As2 K6 O23 U5 [No. 14] by DFT-r2SCAN → E_form -2.75 eV per atom
CoFe3Sb2(PO4)6 [R3] by r2SCAN+U → Pugh's ductility index (B/G) 1.88, vl 5.11 km/s, transverse sound velocity 2.85 km/s, Debye sound velocity vD 3.17 km/s, characteristic Debye temperature Θ 400 K, minimum lattice thermal conductivity κ_min 1.1 W/(m·K)
Ag3Au2Zn8 [R-3m] by DFT-r2SCAN → DOS(EF) 0.25 per eV per atom
Au4 Mg1 Si3 Sr2 [No. 115] by DFT-r2SCAN → dip position in the reflection spectrum 690 nm, reflectance at the local minimum of the reflection spectrum 49 %
Cs2 Hf1 Li2 Po4 [No. 21] by DFT-HSE06 → computed band gap 2.14 eV
Ba2Zn4Ga3Sn [P-4m2] by DFT-r2SCAN → Drude plasma energy ħΩ_p 4.93 eV, rms band velocity at the Fermi level 7.23 ×10⁵ m/s, bulk resistivity × electron mean free path 15.2 ×10⁻¹⁶ Ω m², ħω_p,min 3.68 eV, largest principal plasma frequency 5.46 eV, product of resistivity and electron mean free path along the most favourable axis 12.3 ×10⁻¹⁶ Ω m²
Mg1 O6 Os1 Sr1 [No. 149] by r2SCAN shifted to the HSE06 gap → static index of refraction (electronic only) 2.35, optical dielectric constant 5.50, real refractive index (589 nm) 2.62, birefringence Δn at long wavelengths 0.018, birefringence at 589 nm 0.013, direct absorption edge (α = 1 μm⁻¹) 2.67 eV
Ca1 Cu1 In1 La1 [No. 216] by DFT-r2SCAN → modulus of elasticity in shear 19.2 GPa, Young's modulus 50.7 GPa, Poisson ratio (ν) 0.32, density ρ 5.51 g/cm3, bulk modulus of elasticity 47.5 GPa, universal elastic anisotropy index 1.5
Cu2SnP [Pmmn] by DFT-r2SCAN → unscreened Drude plasma frequency ħω_p 6.30 eV, lowest unscreened intraband plasma energy over electric-field directions 5.77 eV, lowest bulk plasmon energy 16.44 eV, −Re(ε)/Im(ε) at a wavelength of 633 nm 0.89, absorptance averaged over the solar spectrum in the opaque limit 25 %, T_vis of a 10 nm film 20 %
Mo1 O6 Sr2 Ta1 [No. 87] by GW (G₀W₀@r2SCAN) → computed minimum vertical gap between the valence and conduction bands 2.12 eV, computed Eg^SOC 1.77 eV, Z(VBM) 0.72, quasiparticle residue at the bottom of the conduction band 0.76
B18 C1 Si4 Y1 [No. 12] by DFT-HSE06 → computed band gap 2.10 eV
Ca2 Fr1 O10 Ta3 [No. 123] by DFT-r2SCAN → splitting of the top two valence bands 0.00 eV
Cu3 I1 Se1 [No. 1] by r2SCAN + spin-orbit coupling → r2SCAN-calculated gap including spin-orbit effects 0.60 eV
LaTi4N6 [Cmcm] by DFT-r2SCAN → DOS(EF) 0.22 per eV per atom
BSeF [C2/m] by r2SCAN+rVV10 → mean Bader charge on boron atoms 1.42 e, mean Bader charge on selenium atoms -0.54 e, mean Bader charge on fluorine atoms -0.87 e
Ba1 O16 Ti8 [No. 82] by r2SCAN+U → energy above the hull (EAH) 4 meV/atom, density ρ 4.20 g/cm3
Ge4 La3 Li4 [No. 71] by DFT-r2SCAN → E_form -0.76 eV per atom
Sc4CoPd3 [P4/mmm] by DFT-r2SCAN → cobalt electric field gradient (Vzz) 1.60 ×10²¹ V/m², asymmetry parameter η of the Co EFG tensor 0.00, absolute value of the nuclear quadrupole coupling constant of cobalt 16.3 MHz, highest nuclear quadrupole resonance frequency of cobalt 3.49 MHz
LaMgPtAl [Amm2] by DFT-r2SCAN → interband ε2 at 0.5 eV 57, interband ε2 at 0.75 eV 35, interband ε2 at 1 eV 28, interband ε2 at 1.25 eV 26, interband ε2 at 1.5 eV 23, interband ε2 at 2 eV 21
Bi4 La1 Pd4 [No. 87] by r2SCAN+rVV10 → absolute value of the nuclear quadrupole coupling constant of palladium 89.1 MHz, highest nuclear quadrupole resonance frequency of palladium 26.7 MHz, bismuth electric field gradient (Vzz) -45.3 ×10²¹ V/m², asymmetry parameter η of the Bi EFG tensor 0.11, absolute value of the nuclear quadrupole coupling constant of bismuth 462 MHz, highest nuclear quadrupole resonance frequency of bismuth 76.9 MHz
Ga3 Ta1 V4 [No. 71] by DFT-r2SCAN → average Bader volume per Ta atom 16.5 Å^3, average Bader volume per V atom 12.3 Å^3, average Bader volume per Ga atom 16.4 Å^3
Mg3 Sn7 [No. 12] by DFT-r2SCAN → elastic stiffness constant C11 64.1 GPa, elastic stiffness constant C12 48.2 GPa, elastic stiffness constant C13 40.2 GPa, elastic stiffness constant C22 55.5 GPa, elastic stiffness constant C23 49.7 GPa, elastic stiffness constant C33 57.9 GPa
Bi4 Cl1 O8 Ta1 [No. 123] by DFT-r2SCAN → average Bader volume per Bi atom 18.7 Å^3, average Bader volume per Ta atom 8.6 Å^3, average Bader volume per O atom 12.5 Å^3, average Bader volume per Cl atom 28.5 Å^3
La1 Rh2 Sb2 Ta1 [No. 31] by DFT-r2SCAN → E_form -0.85 eV per atom